Simulation summary

Task: estimate the DFT-r2SCAN result for interstitial P in Zr$_4$C$_3$N (space group R$\bar{3}$m) (remark: with one C atom pushed out of its site).
Answer: binding energy of a single interstitial P atom -4.56 eV and relaxation volume of one P interstitial 17.7 Å3

Q: What does DFT-r2SCAN give for interstitial P in hafnium tantalum carbide Hf$_2$Ta$_2$C$_3$ (space group C2/m)?
A: The binding energy of a single interstitial P atom is -0.09 eV, the relaxation volume of one P interstitial is 11.0 Å3 and the net cell magnetic moment change ΔM for one added P atom is 0.00 μ_B.